Q: What does DFT-LDA give for the (100) surface of monoclinic CoPd3Ni2 [C2/m] (slab thickness = 19.2 Å)?
A: The calculated energy gap is 0.0 eV.

Q: What does DFT-LDA give for a neutral missing W atom in 2H-WSe2 (24-site supercell)?
A: The largest local spin magnetic moment μ_spin is 0.000 μB.

Task: estimate the DFT (PBEsol) result for a 2D sheet of W2MoReS8.
Answer: formation energy per atom -0.8 eV/atom

Task: estimate the DFT (PBE) result for a neutral missing Sn atom (site 3 of 4) in monoclinic CaPbSn2 [P2/m] (24-site supercell).
Answer: average outward relaxation of the first-neighbor shell around the defect -0.035 Å and largest host-atom relaxation distance 0.120 Å

Task: estimate the DFT (PBE) result for monoclinic Si2COS [Cc].
Answer: ρ 2.390 g/cm³, nearest-neighbor distance averaged over all atoms 1.798 Å, lattice constant a 9.396 Å, lattice parameter b 6.252 Å, lattice parameter c 5.509 Å and β (conventional cell) 93.26 °

Q: What does DFT (PBEsol) give for the (110) surface of orthorhombic tridymite (SiO2) [C222_1] (slab thickness = 4.4 Å)?
A: The valence band maximum below the vacuum level is 8.4 eV.
Measurements on SiO2 (amorphous) find an ionisation energy of 9.4 eV.

Task: estimate the r2SCAN meta-GGA result for the (110) surface of cubic ThS [Fm-3m] (slab thickness = 10.0 Å).
Answer: density of states N(E) averaged over approximately EF ± 0.2 eV 0.878 states/eV per atom

Task: estimate the DFT (PBE) result for neutral Al on the Sb site in orthorhombic AlSb [Cmc2_1] (-1% biaxial (10-10) strain, 32-atom supercell, Sb-rich conditions).
Answer: E_form 2.8 eV